First-principles data

formula	case	theory	isotropic hyperfine parameter A_iso of ¹⁴N [MHz]	¹⁴N anisotropic hyperfine constant b (A∥ = a + 2b) [MHz]	CQ(¹⁴N) [MHz]	site spin magnetisation (Voronoi-cell integration) [electrons]
AlN	defect pair of Al-site Si and N-site C, charge +1, spin 1/2, about Cs symmetry, nucleus: N with 4 Al at 1.88 to 1.91 Å, 3.02 Å from the atom with the most spin, mean of 2 alike	PBEsol on HSE06 geometries	3.31	3.13	0.35	0.060